Computed values

| Formula | Symmetry | System | Functional | Remark | Result |
|---|---|---|---|---|---|
| cubic Zr-Ru-Ga compound Zr₆Ru₇Ga₁₇ | Fm3̄m, No. 225 | - | DFT (r2SCAN) | - | G 66 GPa; elastic modulus 175 GPa |
| Rh16Pt7Ge | Cm | - | DFT (r2SCAN) | - | G 121 GPa; elastic modulus 317 GPa |
| orthorhombic Ca-Pd-Pb compound CaPdPb | Pnma, No. 62 | (100) facet | r2SCAN+rVV10 | - | surface energy γ 1.06 J m-2 |
| orthorhombic zinc zirconium nitride ZnZrN₂ | Pna2₁, No. 33 | - | hybrid DFT (HSE06) | - | theoretical bandgap energy 3.75 eV |
| triclinic strontium magnesium zinc sulfide SrMg₈Zn₁₅S₂₄ | P1, No. 1 | - | r2SCANh | - | total magnetic moment per atom 0.00 Bohr magnetons per atom |
| monoclinic Li₅GeP₃ | C2/c, No. 15 | (100) facet | the study of adsorption in HSE06 (starting from r2SCAN's structures) | at this coverage | DFT-HSE06 adsorption energy of atomic hydrogen -0.03 eV; hydrogen adsorption energy minus sulfur adsorption energy with the HSE06 hybrid functional 0.55 eV |
| monoclinic bismuth indium tantalum oxide BiInTa₂O₈ | P2/c, No. 13 | (100) facet | DFT (r2SCAN) | - | surface energy γ 0.65 J m-2 |
| 24R-SiC | - | - | hybrid DFT (HSE06) | - | total magnetic moment per atom 0.00 Bohr magnetons per atom |